Relaxed structures from a DFT study of Si on C's site near the interface of SiO2 on the polar faces of 4H-SiC (model 3)

They can include metastable forms and reference structures, such as a clean host or a free molecule. Learned potentials proposed many of the starting structures, and made any amorphous part.

A periodic cell (C181H16O124Si239), relaxed in HSE06:
560
Lattice="10.6704 11.089 0 -11.524 11.089 0 -0.2774 0.1456 26.3739" pbc="T T T"
C 4.117 4.484 0.608
C 3.292 7.458 0.55
C 3.696 15.597 0.595
C 2.839 18.586 0.589
C -0.971 3.013 0.742
C 5.507 9.637 0.682
C -5.598 9.653 0.672
C -0.392 11.15 0.713
C -3.491 11.88 0.667
C 7.6 11.876 0.683
C -6.498 12.613 0.71
C 4.602 12.617 0.699
C 1.527 13.29 0.695
C -1.398 14.107 0.731
C -4.395 14.849 0.688
C 6.709 14.857 0.678
C 0.726 16.32 0.742
C 0.032 0.059 0.759
C 1.953 2.185 0.761
C 1.151 5.218 0.753
C -1.804 5.967 0.798
C -4.793 6.715 0.753
C 6.315 6.701 0.767
C 0.329 8.166 0.751
C -2.61 8.977 0.778
C 8.511 8.98 0.818
C -8.694 10.417 0.839
C 2.413 10.415 0.798
C -2.228 17.058 0.793
C -0.098 19.268 0.798
Si -7.812 13.836 1.248
Si 3.284 13.851 1.215
Si -2.251 4.245 1.33
Si 2.867 5.73 1.262
Si -3.078 7.206 1.338
Si -6.093 7.948 1.296
Si 5.014 7.93 1.298
Si 2.047 8.64 1.297
Si -0.895 9.441 1.338
Si -6.918 10.886 1.287
Si 4.185 10.884 1.275
Si -1.752 12.356 1.272
Si 9.339 12.355 1.286
Si -4.789 13.113 1.316
Si 6.307 13.119 1.313
Si 0.299 14.596 1.326
Si -2.679 15.333 1.325
Si -5.68 16.065 1.31
Si 5.419 16.076 1.298
Si 2.436 16.839 1.262
Si 0.723 3.498 1.35
Si -0.107 6.459 1.368
Si -3.931 10.184 1.358
Si 7.172 10.18 1.373
Si -0.534 17.551 1.37
Si -3.495 18.292 1.351
Si 1.596 19.755 1.381
Si -1.299 20.539 1.415
Si -9.905 11.637 1.632
Si 1.206 11.663 1.565
C 3.293 13.861 3.148
C 0.745 3.5 3.239
C -2.246 4.239 3.221
C 2.891 5.72 3.174
C -3.093 7.216 3.222
C -6.095 7.945 3.193
C 5.016 7.932 3.194
C 2.075 8.631 3.166
C -0.963 9.415 3.198
C -3.942 10.163 3.23
C 7.164 10.161 3.244
C -6.937 10.887 3.2
C 4.165 10.887 3.196
C -1.793 12.364 3.201
C 9.298 12.367 3.206
C -4.797 13.107 3.203
C 6.297 13.113 3.201
C -7.802 13.845 3.171
C 0.321 14.597 3.219
C -2.669 15.326 3.218
C -5.664 16.063 3.198
C 5.428 16.074 3.187
C 2.456 16.827 3.173
C -3.505 18.303 3.233
C -0.098 6.465 3.255
C 1.196 11.67 3.343
C -0.525 17.554 3.251
C 1.607 19.76 3.265
C -1.35 20.519 3.289
C -9.916 11.634 3.42
Si 0.773 9.873 3.679
Si 2.46 3.994 3.831
Si -3.529 5.477 3.834
Si 4.587 6.209 3.831
Si -4.383 8.433 3.842
Si 6.727 8.427 3.848
Si 3.748 9.158 3.845
Si -5.232 11.385 3.846
Si 5.871 11.387 3.846
Si -3.085 13.597 3.837
Si 8.008 13.601 3.84
Si -6.088 14.34 3.822
Si 5.007 14.352 3.812
Si 2.031 15.099 3.82
Si -3.948 16.562 3.838
Si 4.153 17.309 3.826
Si 0.305 1.795 3.912
Si -0.534 4.74 3.864
Si 1.621 6.939 3.856
Si -1.385 7.7 3.865
Si -7.36 9.17 3.862
Si -2.228 10.648 3.857
Si 8.876 10.655 3.876
Si -8.185 12.135 3.89
Si 2.916 12.15 3.87
Si -0.111 12.893 3.895
Si -0.96 15.833 3.857
Si 1.182 18.038 3.87
Si -1.798 18.789 3.881
Si 0.336 20.978 3.95
C 2.47 3.97 5.733
C -3.536 5.462 5.73
C 4.597 6.205 5.73
C -4.392 8.426 5.739
C 6.752 8.421 5.741
C 3.815 9.148 5.747
C -5.256 11.389 5.739
C 5.876 11.384 5.739
C -3.09 13.603 5.735
C 8.009 13.602 5.736
C -6.082 14.34 5.721
C 5.029 14.363 5.713
C 2.037 15.105 5.728
C -3.943 16.564 5.734
C 4.157 17.309 5.725
C 0.314 1.788 5.79
C -0.526 4.739 5.756
C 1.639 6.877 5.755
C -1.435 7.647 5.762
C -7.365 9.173 5.757
Si 0.762 9.903 5.834
C -2.309 10.663 5.756
C 8.868 10.652 5.766
C -8.205 12.127 5.774
C 2.952 12.195 5.762
C -0.125 12.958 5.779
C -0.96 15.862 5.752
C 1.184 18.047 5.763
C -1.798 18.794 5.77
C 0.33 20.993 5.822
Si -4.803 13.109 6.349
Si 6.296 13.114 6.346
Si -5.651 16.065 6.35
Si 5.436 16.076 6.346
Si 0.757 3.511 6.385
Si -2.237 4.243 6.354
Si 2.907 5.672 6.376
Si -0.096 6.465 6.385
Si -3.126 7.172 6.365
Si -6.094 7.936 6.37
Si 5.063 7.918 6.371
Si 7.159 10.148 6.369
Si -3.993 10.157 6.369
Si -6.943 10.892 6.384
Si 4.173 10.895 6.378
Si -9.92 11.644 6.407
Si -1.813 12.376 6.38
Si 9.283 12.376 6.384
Si -7.779 13.846 6.371
Si 3.343 13.902 6.366
Si 0.321 14.657 6.384
Si -2.658 15.335 6.355
Si 2.461 16.821 6.374
Si -0.522 17.572 6.389
Si -3.5 18.286 6.368
Si 1.61 19.762 6.411
Si -1.383 20.511 6.414
Si 2.227 8.491 6.502
Si -1.199 9.349 6.502
Si 1.244 11.892 6.492
C -2.226 4.25 8.236
C -4.802 13.104 8.231
C 6.292 13.109 8.229
C -2.648 15.337 8.237
C -5.656 16.069 8.237
C 5.434 16.076 8.234
C 0.763 3.514 8.274
C 2.892 5.713 8.271
C -0.088 6.477 8.276
C -3.094 7.2 8.254
C -6.092 7.933 8.26
C 5.021 7.924 8.264
C -3.953 10.137 8.262
C 7.157 10.139 8.256
C -6.941 10.89 8.265
C 4.162 10.891 8.261
C -9.922 11.645 8.299
C -1.806 12.368 8.256
C 9.287 12.371 8.258
C -7.788 13.855 8.251
C 3.31 13.873 8.253
C 0.338 14.617 8.278
C 2.456 16.818 8.266
C -0.515 17.572 8.279
C -3.503 18.29 8.251
C 1.606 19.767 8.3
C -1.38 20.512 8.303
C 2.073 8.64 8.37
C -0.997 9.408 8.371
C 1.19 11.69 8.365
Si -3.942 3.754 8.831
Si -4.363 14.838 8.833
Si 2.041 2.282 8.919
Si -0.951 3.005 8.872
Si 4.159 4.478 8.891
Si 1.185 5.238 8.913
Si -1.8 5.981 8.879
Si -4.795 6.71 8.87
Si -5.662 9.657 8.888
Si 5.446 9.654 8.884
Si -8.644 10.404 8.918
Si 2.465 10.404 8.926
Si 10.56 11.149 8.931
Si -0.539 11.152 8.941
Si -3.516 11.867 8.861
Si 7.58 11.871 8.859
Si -6.52 12.621 8.872
Si 4.575 12.629 8.87
Si -1.373 14.094 8.874
Si 3.728 15.586 8.891
Si 0.754 16.339 8.917
Si -2.219 17.068 8.881
Si -5.205 17.795 8.87
Si 2.877 18.531 8.924
Si -0.099 19.29 8.947
Si -3.08 20.004 8.92
Si 3.333 7.412 8.967
Si 0.329 8.19 8.956
Si -2.686 8.906 8.964
Si 1.623 13.405 8.962
C -0.949 2.994 10.749
C -3.936 3.756 10.693
C -4.783 6.715 10.746
C -3.52 11.855 10.733
C 7.574 11.858 10.729
C -4.359 14.841 10.695
C -5.2 17.801 10.746
C -0.117 0.068 10.839
C 1.179 5.244 10.813
C -1.779 5.987 10.764
C -5.66 9.65 10.77
C 5.442 9.648 10.769
C -8.646 10.408 10.81
C 2.457 10.408 10.819
C -0.541 11.156 10.849
C -6.53 12.621 10.753
C 4.564 12.626 10.754
C -9.478 13.379 10.826
C -1.372 14.081 10.753
C -7.376 15.573 10.782
C 3.718 15.583 10.783
C 0.749 16.338 10.815
C -2.202 17.073 10.764
C 2.869 18.525 10.832
C -3.069 19.994 10.832
C 3.312 7.419 10.862
C 0.337 8.211 10.874
C -2.659 8.899 10.862
C 1.624 13.397 10.856
C -0.092 19.303 10.865
Si -2.217 4.249 11.303
Si -5.223 4.987 11.302
Si -4.801 13.109 11.276
Si 6.294 13.111 11.275
Si -2.641 15.336 11.305
Si -5.647 16.072 11.301
Si 0.739 3.518 11.408
Si -3.08 7.153 11.445
Si -6.076 7.919 11.389
Si 5.033 7.916 11.4
Si -3.952 10.14 11.395
Si 7.154 10.139 11.383
Si -6.93 10.892 11.389
Si 4.173 10.893 11.393
Si -9.92 11.651 11.435
Si 1.181 11.655 11.443
Si -1.858 12.384 11.428
Si 9.237 12.385 11.422
Si 0.31 14.616 11.421
Si -3.497 18.247 11.434
Si 2.875 5.694 11.487
Si -0.086 6.48 11.465
Si -9.049 8.701 11.491
Si 2.054 8.695 11.499
Si -0.952 9.438 11.521
Si -7.762 13.866 11.468
Si 3.339 13.876 11.48
Si 2.444 16.796 11.476
Si -0.513 17.573 11.464
Si -1.376 20.53 11.512
C -2.189 4.26 13.123
C -5.24 4.992 13.115
C -4.809 13.09 13.084
C 6.289 13.091 13.083
C -2.615 15.349 13.126
C -5.668 16.081 13.114
C 0.709 3.525 13.287
C -6.069 7.886 13.259
C 5.035 7.885 13.269
C -3.962 10.116 13.264
C 7.142 10.114 13.256
C -6.91 10.888 13.27
C 4.194 10.889 13.276
C -9.919 11.686 13.316
C 1.18 11.687 13.324
C 9.182 12.397 13.346
C 0.279 14.62 13.297
C 2.865 5.678 13.442
C -0.061 6.494 13.382
C -3.071 7.106 13.367
C -9.015 8.73 13.425
C 2.084 8.729 13.433
C -1.915 12.398 13.352
C -7.728 13.875 13.446
C 2.437 16.773 13.434
C -0.488 17.585 13.382
C -3.494 18.199 13.358
C -0.944 9.467 13.479
C 3.373 13.879 13.455
C -1.369 20.557 13.471
Si 0.237 1.803 13.833
Si -2.815 2.661 13.846
Si -4.357 8.355 13.839
Si 6.746 8.356 13.839
Si -5.204 11.428 13.766
Si 5.902 11.429 13.768
Si -0.19 12.894 13.84
Si -3.243 13.751 13.848
Si -0.584 4.767 13.883
Si -3.56 5.267 13.873
Si 4.635 6.142 13.861
Si -8.166 12.119 13.912
Si 2.936 12.119 13.919
Si -5.874 14.395 13.877
Si 5.226 14.396 13.882
Si -1.013 15.86 13.889
Si -3.988 16.358 13.869
Si 4.206 17.233 13.855
Si 2.388 3.916 14.039
Si 1.65 7.002 14.037
Si -1.383 7.688 14.013
Si -7.241 9.166 13.957
Si 3.861 9.167 13.963
Si -2.323 10.669 13.995
Si 8.779 10.668 13.989
Si 1.962 15.011 14.039
Si 1.223 18.094 14.033
Si -1.809 18.781 14.009
Si -10.291 10.002 14.061
Si 0.807 10.002 14.067
C -3.931 3.733 15.091
C -4.362 14.824 15.09
O 0.086 1.873 15.444
O -5.086 11.651 15.379
O 6.037 11.655 15.382
O -0.888 4.84 15.513
O -6.243 5.944 15.464
O 4.861 5.936 15.47
H -1.4 7.658 15.495
O -4.388 8.254 15.462
O 6.719 8.255 15.463
O -8.107 11.939 15.534
O 2.995 11.934 15.541
O -0.34 12.97 15.451
O -1.322 15.935 15.52
H -1.828 18.754 15.49
O -6.864 9.144 15.587
O 4.24 9.145 15.592
O -2.647 10.688 15.627
O 8.464 10.68 15.623
O 2.045 3.636 15.668
O 1.765 7.203 15.674
O -10.086 10.253 15.705
O 1.008 10.257 15.711
O 1.622 14.733 15.669
O 1.342 18.298 15.669
H -3.926 3.726 16.175
H -4.358 14.817 16.174
Si -3.997 11.108 16.44
Si 7.12 11.102 16.445
Si 1.006 2.651 16.51
Si -5.544 8.744 16.482
Si 5.562 8.743 16.483
Si 0.585 13.749 16.513
Si -9.131 11.265 16.586
Si 1.964 11.268 16.591
Si -0.583 4.89 17.098
Si 4.716 6.048 17.065
Si -1.008 15.985 17.103
Si 4.283 17.138 17.059
Si 1.863 6.762 17.227
Si 1.437 17.859 17.223
O -4.798 9.952 17.265
O 6.309 9.95 17.266
O -9.828 12.541 17.327
O 1.274 12.549 17.328
O -3.636 12.302 17.443
O -0.004 3.433 17.501
O 0.597 5.868 17.501
O 3.182 5.889 17.483
O -5.879 7.531 17.494
O 5.226 7.53 17.494
O 7.502 12.276 17.466
O -0.42 14.532 17.507
O 0.165 16.974 17.496
O 2.75 16.976 17.478
O -8.377 10.541 17.803
O 2.704 10.543 17.815
O -6.016 15.947 17.794
O 5.073 15.943 17.776
O -1.769 5.504 18.019
O -2.187 16.586 18.04
O 1.822 7.855 18.417
O 1.405 18.95 18.415
Si -3.926 12.753 18.942
Si 7.183 12.753 18.953
O -4.476 14.269 19.008
O 6.602 14.257 18.977
Si -5.786 15.197 19.203
Si 5.294 15.181 19.18
Si -1.472 6.276 19.441
O -0.588 7.651 19.43
Si -8.501 10.535 19.416
Si 2.57 10.542 19.426
O -1.002 18.749 19.425
Si -1.893 17.379 19.451
O -7.041 14.274 19.639
O 4.038 14.256 19.608
Si 0.912 8.219 19.719
O -5.004 11.777 19.668
O 6.115 11.768 19.683
O -2.524 12.653 19.744
Si 0.495 19.318 19.716
O -9.924 9.838 19.833
O 1.154 9.828 19.841
O 8.57 12.715 19.787
O -7.25 9.616 19.905
O 3.827 9.636 19.918
O -2.923 6.683 20.004
O -3.345 17.813 19.983
O -8.437 12.03 20.051
O 2.62 12.037 20.062
O -5.113 5.208 20.312
O -5.516 16.322 20.326
O -0.685 5.179 20.351
O -1.129 16.299 20.4
O -5.219 7.854 20.532
O 5.878 7.888 20.485
Si 3.414 13.276 20.748
Si -4.324 6.534 20.782
Si -7.665 13.271 20.758
Si -4.743 17.67 20.764
Si -6.313 8.937 21.034
Si 4.778 8.945 21.026
O 1.37 7.619 21.164
O 0.941 18.725 21.166
Si -5.237 11.695 21.28
Si 5.852 11.697 21.29
Si -2.447 12.726 21.348
Si 8.617 12.803 21.393
O -5.499 10.164 21.729
O 5.583 10.167 21.741
O -6.486 12.633 21.668
O 4.594 12.634 21.653
O 2.503 14.163 21.738
O -1.696 3.212 21.831
Si -0.738 4.507 21.816
O -8.599 14.127 21.75
O -2.017 14.2 21.777
Si -1.162 15.556 21.831
O -3.908 12.328 21.949
O 3.824 8.121 22.024
O -1.413 11.658 21.963
O 9.689 11.78 22.022
O 7.167 12.343 21.977
O 2.802 5.683 22.071
O -7.286 8.16 22.05
O 2.383 16.813 22.094
Si 2.486 7.26 22.28
O -4.4 17.512 22.34
Si 2.047 18.386 22.299
O 0.698 4.137 22.422
O -3.985 6.32 22.355
O 0.288 15.265 22.447
Si 2.297 4.245 22.612
Si 1.889 15.365 22.617
O -1.427 5.592 22.777
O -1.941 16.518 22.842
O -2.323 9.562 23.241
O 8.743 9.674 23.28
Si -2.841 5.953 23.423
Si -1.598 11.001 23.419
Si -3.298 17.097 23.433
Si 9.494 11.097 23.463
O 2.058 7.56 23.849
O 1.587 18.708 23.856
O -0.129 11.025 24.088
O -11.232 11.061 24.13
O 2.692 4.182 24.197
O 2.312 15.291 24.194
O -2.526 7.232 24.335
O -2.797 18.386 24.25
Si -3.074 8.719 24.399
O -2.517 11.845 24.431
Si -3.431 19.831 24.43
O -3.262 4.815 24.462
O -4.682 8.675 24.475
O 8.591 11.958 24.481
O -3.899 16.117 24.537
O 6.492 8.587 24.556
O -6.285 15.086 24.641
O 4.883 15.298 24.605
O 4.122 6.348 24.739
O -7.162 9.147 24.696
O 4.002 9.062 24.678
O 5.985 11.06 24.673
O -5.179 11.163 24.687
O 6.618 13.48 24.689
O -4.255 13.566 24.666
O 3.641 17.528 24.762
Si 3.218 7.678 25.028
Si 3.913 4.774 25.109
Si -7.94 7.76 25.053
Si 3.502 15.944 25.104
Si 5.411 9.639 25.205
Si -5.734 9.715 25.187
Si -3.922 12.091 25.186
Si 7.151 12.071 25.207
Si -4.782 14.964 25.213
Si 6.338 14.958 25.197
Si 0.392 11.505 25.529
Si -10.708 11.495 25.582
O 1.363 1.973 25.735
O 0.918 13.085 25.668
O -2.597 9.414 25.765
O 8.567 9.416 25.811
O -9.364 10.559 25.807
O 1.754 10.593 25.762
H -1.212 3.184 26.019
H 0.817 5.353 26.03
H 6.063 6.839 26.047
H -5.058 6.866 26.032
H 0.039 8.291 26.028
H -6.77 12.744 25.987
H 4.341 12.74 25.975
H -1.647 14.274 26.007
H 0.393 16.465 26.018
H -2.048 6.125 26.083
H -2.474 17.222 26.078
H -0.376 19.428 26.076
